Computed values

compound; symmetry; system; method; remark; result
regular C-C bond with added N in interface model 4 of SiO2 on the polar faces of 4H-SiC; -; 1.1 Å into the 4H-SiC from interface 1, the Si face, (0001), of 4H-SiC against SiO2; HSE06; "one site in one model; the defect moves or rebonds away from this site; the passivant doesn't stay bonded at the defect; includes a wider rearrangement of the stack; not checked against measurements"; "binding energy (positive if bound) relative to a free N atom (charge +1 before and after) 5.99 eV; binding energy (positive if bound) relative to a free N atom (Fermi level at the VBM of 4H-SiC) 4.91 eV"
HfZrO4; Pc; F–Ta complex (F_O–Ta_Hf), polar orthorhombic phase, Hf and Zr in alternate (001) planes, charge -1, spin 1/2, on the O site with 2 Hf and 2 Zr at a mean 2.19 Å, about C1 symmetry, nucleus: Zr with 6 O at 1.99 to 2.29 Å and 1 F at 2.33 Å, 3.88 Å from the atom with the most spin; HSE06; "not checked against measurements; this charge is never the stable one"; "quadrupole coupling eQVzz/h of ⁹¹Zr 26.0 MHz; field-gradient asymmetry η 0.57"
β-Si3N4(10-10) with surface densities of 4.5 nm⁻² for NH2 and 4.5 nm⁻² for NH; -; "band of the rock of CH3 bonded to N (the highest in wavenumber of 3 such; 3 modes per cell) at the reacting site after the step N-H* + Hf(NMe2)4 → N-Hf(NMe2)3* + HNMe2, 1.3 nm² cell"; r2SCAN+rVV10; "such values missed their lab check in r2SCAN+rVV10; the product may have lower forms"; "harmonic wavenumber of the band's lowest mode 1265 cm-1; harmonic wavenumber of the band's highest mode 1278 cm-1; harmonic wavenumber (as seen by a field normal to the surface) 1277 cm-1; harmonic wavenumber (as seen by a field parallel to the surface) 1268 cm-1"
aqueous conversion of [VF4(OH)(H2O)]⁻ (octahedral, doublet) to [VF4(OH)]⁻ (trigonal bipyramidal, doublet); -; balanced by liquid water; r2SCAN-D4/SMD//B3LYP-D4 with no outer waters; not checked against measurements; standard Gibbs energy change at 25 °C 3.5 kJ/mol
non-crystalline In–Ga–Zn oxide with [In]:[Ga]:[Zn] = 3:1:2; -; "O atom (bonded to 2 In and 2 Zn; 3.15 Å from the defect) at an O vacancy holding two H (charge 0; as two H on metals; the missing O was bonded to 1 In and 2 Zn; nearest metals Zn at 2.0 Å, In at 2.0 Å, Zn at 2.3 Å, In at 3.2 Å and Ga at 3.5 Å)"; HSE06 on r2SCAN geometries; "such values missed their lab check; a learned potential made the glass"; quadrupole coupling C_Q of ¹⁷O 2.71 MHz
CF2 on clean TiC(100); -; coverage 0.82 per nm², intact; r2SCAN+rVV10; -; "shortest bond from adsorbate F to surface Ti 2.43 Å; shortest bond from adsorbate C to surface Ti 2.15 Å; shortest bond from adsorbate C to surface C 1.43 Å; largest change in C-F bond length on adsorption 0.129 Å"
rearranged form of amorphous SiO2 with OH, then modified (added HCl: 2.8 per nm²); -; recoil ejection of Cl from the surface, kick along the outward normal to the Cl atom, which has no covalent bonds to the surface and lies 0.25 Å below the highest atom, 1.45 nm² cell at 0 K, one trajectory after a recoil of 1.915 eV, the departing fragment being the kicked atoms with any ligands that hung on them, less any that have broken away; r2SCAN molecular dynamics; "may be off, as the trajectory didn't conserve energy well; a learned potential made the glass"; "rise of the departing fragment (at 185.8 fs) 3.50 Å; rise of the departing fragment (at 233.8 fs) 4.01 Å"
extra Sc atom in hydrogenated amorphous silicon carbide (SiC:H) with 42% H; -; charge +1, mean over cells; r2SCAN+rVV10 on r2SCAN geometries; "not checked against measurements; the glass is a bond-switching model; a lower path may be missing"; barrier to migrate 10 Å from its lowest site 3.11 eV